- otherwise H-covered Ge(001)-2×1, reaction Sb(CH3)3(g) → Sb(CH3)2* + CH3* (dissociative adsorption) at the two atoms of one dimer (bare Ge and bare Ge), 2.56 nm² cell: RPBE//r2SCAN+rVV10 (remark: not checked against measurements; one fragment hasn't reached its own site; other bonds change too) overall reaction energy, from the separated reactants to the product -0.65 eV
- the reaction Al(N(CH3)2)2(dmap)* → Al(N(CH3)2)2* + dmap* on Al/Cu-terminated η2-CuAl(001) (axes b < c < a), dmap: 1-dimethylamino-2-propoxide: RPBE//rev-vdW-DF2 (remark: this method puts whole depositions too far uphill) ΔE_rxn (species adsorbed separately) -0.24 eV
- iodine transfer from SiH2I* to the Sc/Si-terminated ScSi(010) surface (c < a < b axis convention) to give SiH2* and I*: optB88-vdW//rev-vdW-DF2 (remark: not checked against measurements; a bond is so stretched that an adsorbate may be little more than its pieces) ΔE_rxn (species adsorbed separately) -0.74 eV
- Ge-capped Si(001)-(2×1) surface, otherwise clean, reaction SbH* → Sb* + H* (decomposition of an adsorbed fragment; the group's H moves to a surface Ge atom that is bonded to its site) bridging neighbouring atoms of two dimers in one row (Ge and Ge), lateral cell size 2.36 nm²: rev-vdW-DF2//r2SCAN+rVV10 (remark: not checked against measurements) reaction energy (to the product, at the best site found) -0.95 eV
- TiO2 with an amorphous structure, reaction Ti-O + HBr → Ti-Br + H-O of one molecule with one Ti-O bond, a single typical 1.74 Å bond between the attacked Ti (bound to 6 O) and the leaving O (bound to 2 Ti, bond angle 165°): r2SCAN on r2SCAN+rVV10 geometries (remark: the same calculation in r2SCAN+rVV10 missed its lab check on reaction energies; a learned potential made the glass; other bonds change too; the search is unsure in glasses with a metal; the molecule splits at another bond first; the attacked bond doesn't fully break) reaction energy ΔE referenced to the isolated molecule and the bare glass, negative if favorable 2.10 eV
- α-Al2O3(0001) bearing 15.3 bridging OH per nm² (hydroxylated), reaction O-H* + O-Mg(OH)* → (O)2Mg* + H2O (condensation; following O-H* + MgCp2 → O-Mg(C5H5)* + CpH and then O-Mg(C5H5)* + H2O → O-Mg(OH)* + CpH; the grafted Mg is bonded to one O and two OH of the surface), lateral cell size 1.37 nm²: r2SCAN+rVV10 (remark: not checked against measurements) energy of reaction including desorption of the gaseous product 1.40 eV, ΔE to the adsorbed products (before desorption) 0.29 eV, E_des of the gas-phase product 1.11 eV
- SiClF(ads) → SiF(ads) + Cl(ads) on clean Si-terminated ZrSi2(021), axes c < a < b: RPBE//rev-vdW-DF2 (remark: not checked against measurements) ΔE_rxn (species adsorbed separately) -0.60 eV
- amorphous MgSiO3, reaction Mg-O + NH3 → Mg-NH2 + H-O of one molecule with one Mg-O bond, at one 2.19 Å bond picked as typical, with the attacked Mg bonded to 6 O, and the leaving O to 1 Si and 3 Mg at angles of 90°, 90° and 99° to the bond: PBE0-D3(BJ) on r2SCAN+rVV10 geometries (remark: the same calculation in r2SCAN+rVV10 missed its lab check on reaction energies; a learned potential made the glass; other bonds change too; the search is unsure in glasses with a metal) reaction energy ΔE referenced to the isolated molecule and the bare glass, negative if favorable 1.22 eV
- splitting of chemisorbed AlClF into adsorbed AlCl and a fluorine adatom on Al-terminated Ni2Al3(10-11): r2SCAN+rVV10//rev-vdW-DF2 (remark: this method puts whole depositions too far uphill) ΔE_rxn (species adsorbed separately) -0.33 eV
- monoclinic ZrO2(001) hydroxylated to 7.5 bridging OH/nm², reaction O-H* + Ti(NMe2)4 → O-Ti(NMe2)3* + HNMe2 (first ligand exchange), lateral cell size 1.07 nm²: HSE06-D3(BJ)//r2SCAN+rVV10 (remark: not checked against measurements) net energy change from isolated reactants to isolated products -1.56 eV, final-state energy with the by-product desorbed, referenced to the isolated reactants (best site found) -2.32 eV, reaction energy from isolated reactants to adsorbed products (before desorption) -1.85 eV, E_des of the gas-phase product 0.29 eV
- reaction Mo(N(CH3)2)4* + H* → Mo(N(CH3)2)3* + HN(CH3)2* on Si-terminated Mo5Si3(110): r2SCAN+rVV10//rev-vdW-DF2 (remark: this method puts whole depositions too far uphill) ΔE_rxn (species adsorbed separately) -0.82 eV
- adsorbate-free Ta(110), reaction SiH3* → SiH2* + H* (further dissociation; following SiH4 → SiH3* + H*; the grafted Si is bonded to three Ta of the surface), lateral cell area of 1.23 nm²: r2SCAN+rVV10 (remark: not checked against measurements) ΔrE -0.59 eV, E_rxn to the product, at the best site located -1.08 eV
- Ru(0001) bearing 4.0 terrace I per nm², etch step *RuI + *I → RuI2(g) (the Ru is an adatom, and takes I from the terrace), A = 1.01 nm² per surface cell: rev-vdW-DF2//r2SCAN+rVV10 (remark: not checked against measurements; its electronic state is in doubt; the open-shell product is less sure) reaction energy with the separated products as the final state 5.73 eV, desorption energy of the volatile product 5.57 eV
- chlorine-covered germanium (001) 2×1 surface, reaction Sn (second layer) + Ge (top layer) → Sn (top layer) + Ge (second layer) (direct exchange between the top two layers; the two bonded atoms swap places directly, with no adatom or vacancy to help), lateral cell area of 2.56 nm²: HSE06-D3(BJ)//r2SCAN+rVV10 (remark: not checked against measurements) ΔrE -0.20 eV
- otherwise clean silicon (001)-2×1 surface with one phosphorus atom just beneath the site, reaction SiH2Cl* → SiH2* + Cl* (decomposition of an adsorbed fragment; the group's Cl moves to a surface Si atom that is three or more bonds from its site, and its Si atom bonds to a surface Si atom that is two bonds from its site) at the two atoms of one dimer (Si-SiH2Cl and Si-Cl), lateral cell area of 2.36 nm²: HSE06-D3(BJ)//r2SCAN+rVV10 (remark: not checked against measurements; the reference surface relaxed to a lower form) ΔrE -0.89 eV
- the reaction CoI* → Co* + I* on Co(0001): rev-vdW-DF2 (remark: this method puts whole depositions too far uphill) ΔE_rxn (species adsorbed separately) -0.12 eV
- dissociation of adsorbed CH3CNHCH into adsorbed CH3CNCH and H on the Co/Si-terminated CoSi2(110) surface: optB88-vdW//rev-vdW-DF2 (remark: not checked against measurements) ΔE_rxn (species adsorbed separately) 0.06 eV
- the reaction Ir(CH2CHCH2)(CO)* → Ir(CH2CHCH2)* + CO* on Ir(100): rev-vdW-DF2 (remark: this method puts whole depositions too far uphill) ΔE_rxn (species adsorbed separately) -0.06 eV
- the reaction RhH(CO)4* → Rh(CO)4* + H* on Rh(111): RPBE//rev-vdW-DF2 (remark: this method puts whole depositions too far uphill; a bond is so stretched that an adsorbate may be little more than its pieces; a ligand is bound by another atom than usual) ΔE_rxn (species adsorbed separately) -0.82 eV
- reaction Si2H6* → 2 SiH3* on Si-terminated PtSi(011) (axes b < a < c) precovered with 5.1 F per nm², lateral cell area: 1.58 nm²: RPBE//rev-vdW-DF2 (remark: not checked against measurements; it may split as it lands) ΔE_rxn (species adsorbed separately) -0.11 eV
- hydrogenated amorphous silicon carbide (SiC:H) with 42% H (modelled as Si40C44H60), reaction Si-C + HBr → Si-Br + H-C of one molecule with one Si-C bond, at one 1.88 Å bond picked as typical, with the attacked Si bonded to 4 C, and the leaving C to 2 H and 2 Si at angles of 107°, 108° and 111° to the bond: rev-vdW-DF2 on r2SCAN+rVV10 geometries (remark: the same calculation in r2SCAN+rVV10 missed its lab check on reaction energies; the glass is a bond-switching model) reaction energy ΔE referenced to the isolated molecule and the bare glass, negative if favorable 1.35 eV
- amorphous Si3N4 with 4.3 F and 4.3 NH per nm², etch step (*N)3SiF + HF(g) + NH3(g) → (*N)2SiF2 + *NH + NH3(g) (HF breaking the Si-N back bond, with NH3 as the proton's relay), at the Si that starts bonded to F at 1.58, N at 1.73, N at 1.77 and N at 1.80 Å, whose 1.80 Å bond breaks, 1.16 nm² cell: rev-vdW-DF2//r2SCAN+rVV10 (remark: not checked against measurements; its edge-sharing tetrahedra may be unusually reactive; one patch of a glass that a learned potential made; one site of one small amorphous model; the surface is metastable, as it has a lower form) net energy change from isolated reactants to isolated products -1.81 eV, reaction energy from separated reactants to adsorbed products -2.37 eV, desorption energy E_des of the volatile product 0.56 eV
- α-quartz SiO2(10-10) with 7.6 vicinal silanols per nm², etch step (*O)2SiF2 + HF(g) + NH3(g) → (*O)SiF3 + *OH + NH3(g) (HF breaking the Si-O back bond, with NH3 as the proton's relay; once the site has reacted with 1 HF), 1.31 nm² cell: HSE06-D3(BJ)//r2SCAN+rVV10 with a ωB97M-V cluster correction (remark: not checked against measurements) net energy change from isolated reactants to isolated products -0.05 eV, reaction energy from separated reactants to adsorbed products -0.56 eV
- Si(001)-(2×1):H at an in-plane strain of −1.5%, reaction H* + H* → H2(g) (recombinative desorption; both atoms leave one Si atom) with both atoms from the first of two neighbouring top atoms that aren't dimerised (SiH-H and SiH-H), lateral cell area of 2.29 nm²: ωB97M-V//r2SCAN+rVV10 with a CCSD(T) cluster correction (remark: not checked against measurements) ΔE(ads. products), pre-desorption reaction energy 2.12 eV